First-principles data

| Formula | Space group | Case | Functional | Remark | Result |
|---|---|---|---|---|---|
| one germanium atom replacing a host atom 1.7 Å beneath the (100) face of ferromagnetic nickel | - | - | BEEF-vdW on rescaled rev-vdW-DF2 geometries | the same calculation in rev-vdW-DF2 missed its lab check on pure metals | E_sub (Ge from Ge(s), Ni to FM Ni(s)) -0.74 eV; seg. energy (ref. like site at depth 5.2 Å, negative favors this site) 0.08 eV |
| clean rutile TiO2(110) surface | - | reaction Ti* + 2 BBr3(g) → [2 B in Ti's place, with 2 Br adsorbed]* + TiBr4(g) at a top Ti atom (originally bonded to 5 O), 1.15 nm² surface cell | RPBE//r2SCAN+rVV10 | not checked against measurements; sensitive to the slab's thickness | reaction energy of the conversion -2.45 eV |
| amorphous oxide of In and Zn in the atomic ratio 1:3 | - | O atom (bonded to 1 In and 3 Zn; 3.96 Å from the defect) at interstitial H (charge -1; as H on metal; nearest metals Zn at 1.6 Å, Zn at 1.9 Å, In at 2.7 Å, Zn at 2.9 Å and Zn at 2.9 Å) | r2SCAN | not checked against measurements; a learned potential made the glass; usually not the lowest form at this charge; includes a lasting rearrangement of the glass; without the cell's charged background, about 0.2 eV higher per unit of positive charge; with the core hole its sign may differ | initial-state O 1s core-level binding energy shift relative to the O average in the defect-free film 0.54 eV; ΔE_B(O 1s, initial state) with respect to the same site in the defect-free cell -0.05 eV |
| hydrogen interstitial defect in a-In-Ga-O, In/Ga = 1/5 | - | realization no. 5 of the 180-atom cell | HSE06 (relaxed in HSE06) + transition-state theory with r2SCAN prefactors | a learned potential made the glass; the activation energy is too high, to judge by measurements | Arrhenius E_a of defect diffusivity D, charge +1, 100–400 °C 1.17 eV; log10 of the diffusion pre-exponential factor D_0 in cm²/s, charge state +1, 100 to 400 °C -1.6 |
| S on the Al site at the (101)[010] symmetric tilt grain boundary in θ-CuAl2 | - | replacing the least crowded aluminum atom, one solute atom for every 0.92 nm² | r2SCAN | not checked against measurements; a lower structure of the clean boundary exists | segregation energy E_seg (zero: solute substituting in bulk CuAl2, negative: bound) -0.46 eV |
| lanthanum silicide LaSi2 | I41/amd, #141 | silicon interstitial (Si_i) | LAK + defect scattering theory | not checked against measurements | isotropic average of the dilute-limit defect resistivity per at.% 22.6 μΩ cm per at.% |
| amorphous Al2O3 with 7.2 OH per nm² | - | C atom (bonded to 3 H and C) of intact adsorbed BuNH2, coverage 0.90 per nm² | HSE06 ΔSCF on r2SCAN+rVV10 geometries | not checked against measurements; one small patch, and a learned potential made the glass; the surface is metastable, as it has a lower form | core-level C 1s binding-energy shift (relative to C bonded to 3 H and C in gaseous BuNH2) -0.37 eV |
| Al(CH3)Br* → Al(CH3)* + Br* on Mo(110) | - | - | r2SCAN+rVV10//rev-vdW-DF2 | this method puts whole depositions too far uphill; a bond is so stretched that an adsorbate may be little more than its pieces | surface reaction energy ΔE, each adsorbate in its own cell -0.33 eV |
| glassy Ga2O3 | - | O atom (bonded to 3 Ga; 2.23 Å from the defect) at an O vacancy (charge +2; the missing O was bonded to 3 Ga; nearest metals Ga at 2.2 Å, Ga at 2.3 Å, Ga at 2.7 Å, Ga at 3.3 Å and Ga at 3.8 Å) | HSE06 on r2SCAN geometries | such values missed their lab check; a learned potential made the glass | ¹⁷O quadrupolar coupling constant C_Q 7.14 MHz |
| CF3COOH adsorbed on amorphous SiO2 with 4.1 F per nm² | - | molecular adsorbate, areal density 0.69 nm⁻² | r2SCAN+rVV10 | not checked against measurements; one small patch, and a learned potential made the glass; the surface is metastable, as it has a lower form | adsorption energy, defined as E(adsorbate/surface) − E(surface) − E(free adsorbate) -0.63 eV |
| the aqueous cleavage of the Si-O bond of Si(OSiH3)2(OH)-OH (a cluster model of SiO2) by HF | - | 3 further explicit waters, etchant at 1 mol/L, associative path | ωB97M-V/SMD//B3LYP-D4 | this method missed its lab check; the change with temperature is unreliable | activation free energy at 80 °C (largest rise from the reactants or any earlier minimum) 66.9 kJ mol⁻¹; log10 of the pseudo-first-order Eyring rate constant per bond in s⁻¹ at 80 °C and 1 mol/L etchant 3.0 |
| amorphous InGaZnO4 | - | O atom (bonded to 2 Ga and 1 Zn at 1.85 to 1.93 Å), defect-free, quenched sample 4 | LAK on r2SCAN geometries | such values missed their lab check; a learned potential made the glass | ¹⁷O quadrupolar coupling constant C_Q 2.95 MHz |
| Si0.5Ge0.5(100)-(2×1) surface, each dimer atom capped by one F | - | etch step F2(g) → F (on a further Ge) + F (on a further Si), with the surface's Ge-Si parted (the first reaction of F2 near the Si-Ge back bond of (*Ge)SiF3; once the site has reacted with 2 F2), at a site where one Ge atom starts bonded to Si at 2.36, Ge at 2.43, Ge at 2.44, Ge at 2.45 Å, 1.22 nm² cell | HSE06-D3(BJ)//r2SCAN+rVV10 with a ωB97M-V cluster correction | r2SCAN+rVV10 missed its lab check on barriers; another bond may react more easily; one random arrangement of the alloy; the saddle may be that of another motion | E_a from the adsorbed state 0.08 eV; relative energy of the transition state, with the separated reactants as zero 0.01 eV; reverse activation energy 7.71 eV; overall energy barrier (largest energy rise from any state to any later state) 0.08 eV |
| 2H-WS2 | - | substitutional chlorine impurity at the sulfur site next to interstitial hydrogen (Cl_S–H_i), 2H polytype, at the measured lattice, charge 0, atom: S with 3 W at 2.38 to 2.41 Å, 3.7 Å from the defect | PBEsol ΔSCF on r2SCAN geometries | such values missed their lab check, which had only other elements | S 2p core-electron binding energy shift (ΔCEBE) relative to the pristine lattice -0.16 eV |
| Sb substituting for Si at the (011) twin boundary in C54 TiSi2 | - | substituting for Si 2.0 Å from the boundary plane, one solute atom per 1.13 nm², with a the shortest axis and c the longest | r2SCAN | not checked against measurements | segregation energy E_seg (zero: solute substituting in bulk TiSi2, negative: bound) -0.13 eV |
| gas-phase dissociative electron attachment e⁻ + Ir(allyl)(CO)2 → Ir(CO)2⁻ + allyl | - | - | B2GP-PLYP-D3(BJ)//ωB97X-D3(BJ) | not checked against measurements | thermodynamic threshold energy at 0 K 1.29 eV |